Computed values

Task: estimate the PET-MAD, by classical dynamics result for YB$_{2}$C$_{2}$ (space group No. 127) (temperature: 2400).
Answer: mean linear thermal expansion coefficient from 300 to 2400 K by molecular dynamics with a universal interatomic potential 7.7 ×10⁻⁶ K⁻¹

Q: What does PET-OMat give for CeYSc$_{2}$O$_{6}$ (space group No. 31) (temperature: 2400)?
A: The mean linear thermal expansion coefficient from 300 to 2400 K by molecular dynamics with a universal interatomic potential is 15.1 ×10⁻⁶ K⁻¹.